Q: What does r2SCAN give for CuBe in Pm-3m (in tension along [111], other stresses relaxed) (remark: past the first instability in r2SCAN)?
A: The shortest interatomic distance d(Cu–Be) at the highest stress for pairs that were neighbours before straining is 2.3 angstrom, the longest Cu-Be distance at maximum stress among pairs that are neighbours in the undeformed lattice is 2.89 angstrom, the smallest copper–copper separation at maximum stress between atoms that were neighbours at zero strain is 2.84 angstrom, the length of the longest original Cu–Cu bond at the stress maximum is 2.84 angstrom, the smallest beryllium–beryllium separation at maximum stress between atoms that were neighbours at zero strain is 2.84 angstrom and the length of the longest original Be–Be bond at the stress maximum is 2.84 angstrom.